{"compound": "rock-salt InSe", "space_group": "Fm-3m", "method": "GGA-PBEsol", "density of states N(E) averaged over approximately E_F ± 0.4 eV [states/eV per atom]": 0.436}
{"compound": "Heusler TiNi2Sn", "method": "r²SCAN+SOC", "density of states N(E) averaged over approximately E_F ± 0.4 eV [states/eV per atom]": 0.614}
{"compound": "5H-CaAlSi", "space_group": "P-6m2", "system": "Sn_Si (site 3 of 3), 1 in every 20 substituted", "method": "r²SCAN", "density of states N(E) averaged over approximately E_F ± 0.4 eV [states/eV per atom]": 0.313}
{"compound": "ZrMo2VS8", "space_group": "Pmm2", "method": "HSE06+D3(BJ)", "density of states N(E) averaged over approximately E_F ± 0.4 eV [states/eV per atom]": 0.308}
{"compound": "Nb5S2", "space_group": "P-1", "system": "S_i^{0}, periodic cell with 28 atoms", "method": "r²SCAN", "density of states N(E) averaged over approximately E_F ± 0.4 eV [states/eV per atom]": 0.637}
{"compound": "ZrCoSi3", "space_group": "Cmmm", "system": "V_Si^{0} (site 3 of 3), periodic cell with 50 atoms", "method": "GGA-PBEsol", "density of states N(E) averaged over approximately E_F ± 0.4 eV [states/eV per atom]": 0.388}
{"compound": "Mg9LaSc2", "space_group": "C2/m", "system": "neutral Sc vacancy, 36-atom cell", "method": "GGA-PBEsol", "density of states N(E) averaged over approximately E_F ± 0.4 eV [states/eV per atom]": 0.864}
{"compound": "Y2AuZn7", "space_group": "C222", "method": "HSE", "density of states N(E) averaged over approximately E_F ± 0.4 eV [states/eV per atom]": 0.456}